rock-salt ZrP by r2SCAN => unscreened plasma energy of free electrons 6.69 eV, lowest plasmon 18.87 eV, plasmonic quality −ε1/ε2 at 633 nm 0.07, sunlight absorbed by an opaque piece 40 %, daylight through a 10 nm film 44 %, mean interband ε2 from 800 to 2500 nm 14
Al3 Pd1 Sr2 (space group P63/mmc, hexagonal) by r2SCAN => unscreened plasma energy of free electrons 3.64 eV, least unscreened plasma energy over polarisations 3.09 eV, lowest plasmon 12.49 eV, plasmonic quality −ε1/ε2 at 633 nm 0.09, sunlight absorbed by an opaque piece 43 %, daylight through a 10 nm film 30 %
Ca5Pd2Pt (space group I4/mcm) by r2SCAN => unscreened plasma energy of free electrons 2.43 eV, least unscreened plasma energy over polarisations 2.27 eV, lowest plasmon 9.67 eV, plasmonic quality −ε1/ε2 at 633 nm 0.56, sunlight absorbed by an opaque piece 42 %, daylight through a 10 nm film 43 %
Cu2 In2 Pd1 Pt1 Ti2 (space group P-4m2, tetragonal) by r2SCAN => unscreened plasma energy of free electrons 2.83 eV, least unscreened plasma energy over polarisations 2.74 eV, lowest plasmon 13.34 eV, sunlight absorbed by an opaque piece 49 %, daylight through a 10 nm film 32 %, width of hyperbolic range 0.00 eV
Al1 In1 Y2 (space group Amm2, orthorhombic) by r2SCAN => unscreened plasma energy of free electrons 3.14 eV, least unscreened plasma energy over polarisations 2.56 eV, lowest plasmon 12.52 eV, plasmonic quality −ε1/ε2 at 633 nm 0.16, sunlight absorbed by an opaque piece 50 %, daylight through a 10 nm film 41 %
Pt5 Rh4 Zn1 (space group P4/mmm, tetragonal) by r2SCAN => unscreened plasma energy of free electrons 5.60 eV, least unscreened plasma energy over polarisations 3.86 eV, plasmonic quality −ε1/ε2 at 633 nm 0.92, sunlight absorbed by an opaque piece 21 %, daylight through a 10 nm film 15 %, width of hyperbolic range 0.00 eV
Pt2InGa3 (space group Pmc21) by r2SCAN => unscreened plasma energy of free electrons 5.59 eV, least unscreened plasma energy over polarisations 4.56 eV, lowest plasmon 14.87 eV, plasmonic quality −ε1/ε2 at 633 nm 0.47, sunlight absorbed by an opaque piece 32 %, daylight through a 10 nm film 26 %
Co2 Hf1 Si2 (space group I4/mmm, tetragonal) by r2SCAN => unscreened plasma energy of free electrons 4.52 eV, least unscreened plasma energy over polarisations 3.77 eV, lowest plasmon 20.20 eV, sunlight absorbed by an opaque piece 45 %, daylight through a 10 nm film 30 %, width of hyperbolic range 0.00 eV
Ga1 Pt1 Y1 (space group Pnma, orthorhombic) by r2SCAN => unscreened plasma energy of free electrons 4.09 eV, least unscreened plasma energy over polarisations 3.40 eV, lowest plasmon 14.25 eV, plasmonic quality −ε1/ε2 at 633 nm 0.16, sunlight absorbed by an opaque piece 42 %, daylight through a 10 nm film 36 %
Mn3 V2 W1 (space group P4/mmm, tetragonal) by r2SCAN => unscreened plasma energy of free electrons 4.77 eV, least unscreened plasma energy over polarisations 4.36 eV, lowest plasmon 16.39 eV, sunlight absorbed by an opaque piece 43 %, daylight through a 10 nm film 24 %, width of hyperbolic range 0.00 eV
Nb2InB (space group P63/mmc) by r2SCAN => unscreened plasma energy of free electrons 2.99 eV, lowest plasmon 18.47 eV, sunlight absorbed by an opaque piece 49 %, daylight through a 10 nm film 26 %, width of hyperbolic range 0.00 eV, mean interband ε2 from 800 to 2500 nm 31
Rh5 Ta4 Zn1 (space group P4/mmm, tetragonal) by r2SCAN => unscreened plasma energy of free electrons 6.23 eV, least unscreened plasma energy over polarisations 5.42 eV, lowest plasmon 14.38 eV, sunlight absorbed by an opaque piece 37 %, daylight through a 10 nm film 17 %, width of hyperbolic range 0.00 eV